DFT results

Crystal & Symmetry & Theory & Vibrational free energy (50 K) [meV/atom] & Vibrational free energy (100 K) [meV/atom] & Vibrational free energy (200 K) [meV/atom] & Vibrational free energy (298 K) [meV/atom] & Vibrational free energy (600 K) [meV/atom] & Vibrational free energy (1000 K) [meV/atom] \\
\hline
ThGeO4 & I4_1/a, No. 88 & r2SCAN & 67 & 66 & 56 & 39 & -48 & -219 \\